DFT results

Within SevenNet-l3i5 (machine-learned potential), the (001) facet of YRuO4 (space group P2_1/c, monoclinic) (7.2 Å thick) is found to have a surface energy γ of 1.0 J/m^2. Within PBEsol, the (10-10) facet of Ti6In2N (space group P-3m1, trigonal) (15.3 Å thick) is found to have a surface energy γ of 1.8 J/m^2. Within HSE06, the (100) surface of RhPd3 (space group I4/mmm) (3.9 Å film) (remark: doubtful: it includes the strain energy of another functional's geometry) is found to have a surface energy γ of 1.7 J/m^2. The (110) facet of SrCoTeO5 (space group C2/c, monoclinic) (10.4 Å thick) was studied in r2SCAN, where its surface energy γ equals 0.8 J/m^2.